First-principles data

| Crystal | Method | Shortest interatomic distance across the interface [Å] | Interface dipole potential [eV] |
|---|---|---|---|
| film of cubic V$_3$Sb(111) on trigonal La$_2$O$_3$(0001) | r2SCAN+rVV10 | 1.93 | 1.62 |